Calculations on the (010) surface of Ti5WGe2Si2 [Cmmm] (6.5 Å film) with r2SCAN meta-GGA yield a work function of 3.89 eV. Calculations on a (100)-cut slab of NbNi8 (~11 Å slab cut parallel to {110} of the cubic parent structure, with Cu occupying the outermost Ni sites) with HSE06 hybrid DFT (remark: doubtful) yield a work function of 4.58 eV. With r2SCAN meta-GGA, we obtain for the (010) surface of Y7Pd2S2 [Imm2] (22.3 Å film) a work function of 3.62 eV. With GGA-PBEsol, we obtain for the (110) facet of Mg3Y2 [P4/mmm, No. 123] (film thickness 7.9 Å) a work function of 3.65 eV. Calculations on the (101) facet of TiBi2 [I4/mcm, No. 140] (film thickness 6.7 Å) with r2SCAN+rVV10 yield a work function of 4.23 eV. Calculations on the (001) surface of MgLa2 [Cmcm] (14.3 Å film) with r2SCAN+SOC (remark: doubtful: the cells may differ in a second way, such as a distortion that only some of them made, so their differences needn't come from the stated change) yield a work function of 3.09 eV. Calculations on the (101) surface of Ti5Fe4Ga [P4/mmm] (11.5 Å film) with r2SCAN meta-GGA yield a work function of 3.80 eV. Calculations on the (001) surface of ZrIn2 [I41/amd] (6.8 Å film) with HSE06 hybrid DFT yield a work function of 3.91 eV. With HSEsol, we obtain for the (101) surface of Co2ZnAl3 [P4/mmm] (10.9 Å film) (remark: doubtful) a work function of 4.18 eV. Calculations on the (110) facet of MnP-type NiGe (film thickness 7.2 Å) with optB86b-vdW yield a work function of 4.62 eV. With DFT-LDA, we obtain for a (100)-cut slab of MnAl (~8 Å thick, indexed on the ordered crystal's axes, outermost Al replaced by Ga) a work function of 4.90 eV. Calculations on the (100) facet of CsCuF3 [I4/mcm, No. 140] (film thickness 12.9 Å) with BEEF-vdW yield a work function of 6.03 eV. Calculations on the (110) facet of AuSb [Fm-3m, No. 225] (film thickness 10.0 Å) with BEEF-vdW yield a work function of 4.92 eV. Calculations on the (010) facet of Y5CS5 [C2/m, No. 12] (film thickness 8.1 Å) with GGA-PBEsol yield a work function of 3.16 eV. With WC, we obtain for the (110) facet of Hf2ZrNi [P4/mmm, No. 123] (film thickness 6.7 Å) a work function of 3.39 eV. With GGA-PBEsol, we obtain for a (001)-cut slab of ThCo (~8 Å thick) a work function of 3.40 eV. Calculations on a (11-20)-cut slab of Ca2AgAuAs2 (thickness of about 9 Å, with substitution of the outermost Ag by Hg) with r2SCAN meta-GGA yield a work function of 4.39 eV. With BEEF-vdW, we obtain for the (110) facet of Sc3RhNi2 [P4/mmm, No. 123] (film thickness 6.6 Å) a work function of 3.91 eV. Calculations on the (10-10) facet of Sr3PtGa3Ge2 [P-62m, No. 189] (film thickness 18.6 Å) with GGA-PBEsol yield a work function of 2.76 eV. Calculations on the (100) surface of LaRuFeP2 [I-4m2] (7.8 Å film) with GGA-PBEsol yield a work function of 4.13 eV. Calculations on the (001) facet of Bi5Se8 [F-43m, No. 216] (film thickness 17.9 Å) with r2SCAN+D4+SOC yield a work function of 5.36 eV. Calculations on the (110) facet of CoPd3 [P4/mmm, No. 123] (film thickness 7.6 Å) with HSE06 hybrid DFT yield a work function of 4.79 eV. With HSE06 hybrid DFT, we obtain for the (11-20) surface of Ti2CSb [R-3m] (6.4 Å film) a work function of 3.85 eV. Calculations on a (100)-cut slab of Ni2InSn2 (approximately 9 Å in thickness, {100}-oriented in the parent tetragonal frame, silicon in place of the outermost tin) with HISS+SOC yield a work function of 4.76 eV.